Compound, Symmetry, Case, Method, Electron affinity (EA) [eV]
Ga2AlN3, Imm2, "(010) surface, 9.5 Å film", PBE+D3(BJ), 3.72